Calculated properties

Q: What does r2SCAN+D3(BJ) give for NbHgI4 in C2/m?
A: The mean bond length between the Hg site and its 6 nearest neighbours is 3.473 angstrom.